* RuSeTe (#198): r2SCAN energy of formation -0.45 eV/atom
* MoTe (#176): PBEsol energy of formation -0.21 eV/atom
* SSeZr (#156): HSE06+D3 energy of formation -1.64 eV/atom
* BeN$_{4}$Si$_{2}$Zn (#7): r2SCAN energy of formation -1.15 eV/atom
* BP$_{15}$Pd$_{48}$ (#8): PBEsol energy of formation -0.53 eV/atom
* CuPt-ordered AlAs$_{2}$Ga: r²SCAN+rVV10 energy of formation -0.52 eV/atom
* Cl$_{6}$Sr$_{2}$V (#14): r2SCAN energy of formation -2.47 eV/atom
* Ga$_{6}$Nd (#125): r²SCAN+rVV10 energy of formation -0.40 eV/atom
* Ba$_{5}$Bi$_{5}$O$_{13}$ (#5): r²SCAN+rVV10 energy of formation -2.08 eV/atom
* CdTeO4 (P2/c): HSE06 energy of formation -1.02 eV/atom
* beta-manganese(II) pyrovanadate: r²SCAN+U energy of formation -2.33 eV/atom
* As$_{8}$Te$_{3}$ (#166): r²SCAN+D4 energy of formation 0.05 eV/atom